Simulation summary

Bi4PO4Br (C2/m) by DFT (PBEsol) => bulk modulus 68 GPa
rhombohedral Nb3 Re1 S8 (R3m) by GFN1-xTB (tight binding) => bulk modulus 68 GPa
L12 PdAu$_3$ by CHGNet 0.3.0 (machine-learned potential) => bulk modulus 146 GPa
face-centered cubic Au by DFT (PBE) => bulk modulus 140 GPa [measured: bulk modulus 169 GPa (298 K)]
LiGaS2 (R3m) by DFT (PBE) => bulk modulus 55 GPa
Be$_3$ZnO$_4$ (Amm2, orthorhombic) by DFT (PBE) => bulk modulus 168 GPa
Si5C4Ge (Cm) by PET-OMat-S (machine-learned potential) => bulk modulus 157 GPa
ZrGeO$_4$ (Pmn2$_1$, orthorhombic) by rigid-ion Morse (force field) => bulk modulus 270 GPa [measured: ZrGeO4 (I41/a): bulk modulus 238 GPa]
Cu$_2$FeH$_6$ (Fm$\bar{3}$m, cubic) by DFT (PBE) => bulk modulus 112 GPa
Pd$_2$InBi (Pmn2$_1$, orthorhombic) by PET-OMAD-S (machine-learned potential) => bulk modulus 105 GPa
Sc5InN6 (P4/mmm) by DFT (PBEsol) => bulk modulus 206 GPa
TaNb$_4$N$_5$ (P$\bar{6}$m2, hexagonal) by MACE-MPA-0 (machine-learned potential) => bulk modulus 406 GPa
Cu2ZnTiSe4 (I-42m) by PET-MAD-S 1.6 (machine-learned potential) => bulk modulus 68 GPa
Pb$_5$Ge$_7$ (P3, trigonal) by DFT-LDA => bulk modulus 50 GPa
CoFeNi$_6$ (Cmmm, orthorhombic) by MEAM (force field) => bulk modulus 190 GPa
Ti$_3$CN$_2$ (C2/m, monoclinic) by PET-OMat-S (machine-learned potential) => bulk modulus 255 GPa
Zn2PI (P3m1) by PBE+D3(BJ) => bulk modulus 35 GPa
Ti$_2$AgCu (P4mm, tetragonal) by EAM (force field) (remark: doubtful: it relaxed to a cell whose proportions differ from the given one's by over 8%) => bulk modulus 97 GPa
TiCoNiAl (Pmmm) by MACE-MPA-0 (machine-learned potential) (remark: doubtful: it relaxed to a cell whose proportions differ from the given one's by over 8%) => bulk modulus 168 GPa
Ru$_2$FeNiSi$_8$ (R3m, rhombohedral) by SevenNet-l3i5 (machine-learned potential) => bulk modulus 149 GPa
TaMo$_2$N$_3$ (P$\bar{3}$m1, trigonal) by PET-MAD-S 1.6 (machine-learned potential) => bulk modulus 291 GPa
NbRuCoAl (P4mm) by DFT (PBEsol) => bulk modulus 217 GPa
V$_2$CP (P4/mmm, tetragonal) by PET-MAD-S 1.6 (machine-learned potential) => bulk modulus 220 GPa
wurtzite InAs (P63mc) by revPBE => bulk modulus 46 GPa [measured: InAs (zincblende, F-43m): bulk modulus 60 GPa]